* tantalum metal in No. 229, random substitution of tantalum by palladium, defect-to-lattice-site ratio 12.0:100: PBEsol typical distance from Pd to the nearest Pd 3.12 Å, typical distance from Pd to the nearest Ta 2.76 Å, typical distance from Ta to the nearest Ta 2.78 Å